Simulation summary

compound; system; functional; QTAIM (Bader) charge of the reacting Al atom at the transition state [e]; QTAIM (Bader) charge of the reacting Sb atom at the transition state [e]
otherwise clean AlSb(110); reaction H* + H* → H2(g) (recombinative desorption) at two top atoms that face each other across a trough (Al-H and Sb-H), 1.61 nm² cell; r2SCAN+rVV10; 1.84; -1.24